Computed values

We ran HSEsol on CrNi5 (space group Cmmm) (remark: doubtful: the cell isn't fully relaxed) and found that its theoretical band gap is 0.00 eV.

When monoclinic palladium diphosphide (space group C2/c, monoclinic) (keeping the NiP₂ lattice) is calculated with r²SCAN, the theoretical smallest direct gap is 0.817 eV.